Simulation summary

formula  symmetry  system  method  result
PtCu2  P-3m1  +0.5% biaxial strain in the (0001) plane  DFT-PBE  a 2.712 angstrom; cell length c 6.368 angstrom; density 13.19 g/cm3; mean NN distance 2.585 angstrom; min. Cu–1NN distance 2.531 angstrom; maximum first-shell bond length around copper 2.712 angstrom
BiSb3Se2Te4  -  isolated sheet  DFT-PBEsol  a 4.174 angstrom; lattice parameter b 7.242 angstrom; mean NN distance 2.963 angstrom; thickness between the outermost atoms 7.090 angstrom; min. Se–1NN distance 2.983 angstrom; maximum first-shell bond length around selenium 3.034 angstrom